We ran PBEsol on orthorhombic BeCdSSe [No. 26] (remark: without LO-TO splitting) and found that its maximum zone-center phonon frequency (no LO-TO splitting) is 574 cm^-1. When rhombohedral PbSnSSe [No. 160] is calculated with PBEsol (remark: without LO-TO splitting), the maximum zone-center phonon frequency (no LO-TO splitting) is 225 cm^-1.